According to r²SCAN+rVV10 shifted to the HSE06 gap, TlDyTe2 (R-3m) has a refractive index at 589 nm (across c) of 3.39 and a refractive index at 589 nm (along c) of 3.46.
At the r²SCAN+U shifted to the HSE06 gap level, the potassium lead chromium fluoride KPbCrF₆ (P3̄1c) shows a refractive index at 589 nm (across c) of 1.61 and a refractive index at 589 nm (along c) of 1.59.
At the r²SCAN shifted to the HSE06 gap level, Rb₂B₄O₇ (P1̄) shows a refractive index at 589 nm (nearly perpendicular to the ac plane) of 1.56, a refractive index at 589 nm (at 13° from a) of 1.57 and a refractive index at 589 nm (at 23° from c) of 1.58.
According to r²SCAN+rVV10 shifted to the HSE06 gap, Rb2PaSb2S6 (C2/m) has a refractive index at 589 nm (perpendicular to the ab plane) of 2.35, a refractive index at 589 nm (along a) of 2.81 and a refractive index at 589 nm (along b) of 2.84.
At the r²SCAN+U+rVV10 shifted to the HSE06 gap level, the potassium molybdenum bromide K₂MoBr₆ (I4/m) shows a refractive index at 589 nm (across c) of 1.33 and a refractive index at 589 nm (along c) of 2.00.
At the r²SCAN+U shifted to the HSE06 gap level, NaFe2Mo2O8(OH)·H2O (Cm) shows a refractive index at 589 nm (along b) of 2.02, a refractive index at 589 nm (at 5° from c) of 2.08 and a refractive index at 589 nm (nearly perpendicular to the bc plane) of 2.13.
According to r²SCAN+rVV10 shifted to the HSE06 gap, C₂₇H₂₇NO₄ (P1) has a refractive index at 589 nm (at 21° from b) of 1.69, a refractive index at 589 nm (at 12° from a) of 1.82 and a refractive index at 589 nm (along c) of 1.86.
At the r²SCAN shifted to the HSE06 gap level, Bi₂BrF₅ (Immm) shows a refractive index at 589 nm (along a) of 2.10, a refractive index at 589 nm (along b) of 1.89 and a refractive index at 589 nm (along c) of 2.21.